First-principles data

According to HSE06, Li₃Bi (R3m, no. 160) has a calculated band gap of 0.98 eV. Measurements on Li3Bi (Fm-3m) find a band gap of 0.7 eV (thermal gap).
According to r2SCAN, LaAuGe (P-6m2) (no spin) has a calculated band gap of 0.00 eV.
At the r2SCAN level, FeCoPt (Imm2, no. 44) shows a largest atomic moment of 3.18 μB, a magnetisation of 1.62 T, a size of the spin polarisation at Fermi level of 43 % and a lead of parallel spins over the best other order of 35 meV per magnetic atom.
At the PBE level, Rb₃Cu₈Se₆ (C2/m, no. 12) shows a density of 5.51 g/cm³, an energy above competing phases of 14 meV/atom, a cohesive energy of 3.17 eV/atom and a states at Fermi level of 0.34 per eV per atom.
At the PBE level, Li3MnF5 (Cc) shows a density of 2.71 g/cm³, an energy above competing phases of 54 meV/atom and a cohesive energy of 4.30 eV/atom.
At the LDA level, SrCo₂ThO₆ (P1, no. 1) shows a reflectance at 58.4 nm by TDDFT of 9.4 %, a reflectance at 30.4 nm by TDDFT of 2.35 %, a depth of absorption at 58.4 nm by TDDFT of 6.9 nm and a depth of absorption at 30.4 nm by TDDFT of 13.7 nm.
According to r2SCAN+rVV10, Si₄B₂₈O₂₉S₁₄ (P1, no. 1) has a formation energy of -1.83 eV per atom.
At the r2SCAN level, CsCoS₂ (Immm, no. 71) shows a formation energy of -0.86 eV per atom.